formula; case; method; remark; O 1s binding energy (referenced to the vacuum level of the adsorbate-free surface, calibrated to one measured line) [eV]; O 1s chemical shift referenced to the substrate's own O 1s line [eV]; screening component of the substrate-referenced oxygen 1s binding-energy shift [eV]
(101) surface of α-cristobalite SiO₂ with a single-silanol density of 4.9 nm⁻²; "O atom (in C4H12NO3Si; bonded to H and O; donating an H bond to O) of the adsorbed product of the step O-SiH2(NEt2)* + O3 → O-SiH(NEt2)(OOOH)* (earlier: SiH2(NEt2)2 binds at O-H and loses NEt2 as HNEt2), adsorbed at a surface density of 0.61 × 10¹⁴ per cm²"; r²SCAN ΔSCF on r²SCAN+rVV10 geometries; "its lab check passed, but had no case like this; the product may have lower forms; less sure, as electrons probably drifted into a level that the hole pulls down"; 539.85; 1.88; -0.06